Calculated properties

W in place of one Mo atom 2.4 Å below the Si-terminated hexagonal MoSi2(10-11) surface | rev-vdW-DF2 (remark: this method missed its lab check on pure metals) | reaction energy ΔE for host + W(s) → W-substituted host + Mo(s) 0.52 eV | segregation energy relative to the equivalent site 4.6 Å below the surface (negative if this site is favored) 0.03 eV
I in place of one Si atom 0.3 Å below the Si-terminated C49-TiSi2(021) surface, axes a < c < b, I relaxes off the site | r2SCAN+rVV10 on rescaled rev-vdW-DF2 geometries (remark: the same calculation in rev-vdW-DF2 missed its lab check on pure metals; the real surface would probably be partly covered by its own adatoms) | E_sub (I from HI(g) − ½H2(g), Si to Si(s)) -1.24 eV | segregation energy relative to the equivalent site 5.1 Å below the surface (negative if this site is favored) -4.61 eV
one In-for-Si substitution 2.7 Å deep in IrSi(011) with Si termination, axes b < a < c | r2SCAN+rVV10 on rescaled rev-vdW-DF2 geometries (remark: the same calculation in rev-vdW-DF2 missed its lab check on pure metals) | ΔE_sub (In from InH3(g) − 3/2 H2(g), Si to Si(s)) -0.15 eV
As substituting for one Si atom in the outermost atomic layer of Si-terminated TaSi2(10-12) | rev-vdW-DF2 (remark: this method missed its lab check on pure metals) | ΔE_sub (As from AsH3(g) − 3/2 H2(g), Si to Si(s)) -1.54 eV | segregation energy relative to the equivalent site 4.2 Å below the surface (negative if this site is favored) -1.18 eV